Q: What does MACE-MPA-0 (machine-learned potential) give for the tantalum vanadium nitride Ta4VN5 in P-6m2, No. 187 (+0.8% (0001) biaxial strain)?
A: The volume is 10.7 Å³ per atom.

Task: estimate the CHGNet 0.3.0 (machine-learned potential) result for ordered Mg0.75Cd0.125Zn0.125Se in Cmmm, No. 65 (+0.5% (100) biaxial strain).
Answer: volume 21.1 Å³ per atom